{"formula": "bare TiN(100) versus amorphous Si3N4 with 4.3 NH2 and 4.3 NH per nm²", "case": "initial uptake of RuO4 after the inhibitor benzotriazole (100 Pa; a layer with a one-molecule gap in each cell wherever it stays), precursor at 10 Pa", "xc": "transition-state theory on r2SCAN+rVV10 (no better than guessing on published processes)", "remark": "this method missed its lab check on sticking probabilities; first steps on ideal surfaces, not a film's selectivity; one patch of a glass that a learned potential made; the slab has a lower form; this approach missed its lab check on selectivity; uptake on Si3N4 may be too low; uptake on TiN(100) is rough", "log₁₀ of the uptake-rate ratio of TiN(100) to Si3N4 at 150 °C": 1.6, "log₁₀ of the uptake-rate ratio of TiN(100) to Si3N4 at 250 °C": 1.3, "log₁₀ of the uptake-rate ratio of TiN(100) to Si3N4 at 350 °C": 1.1}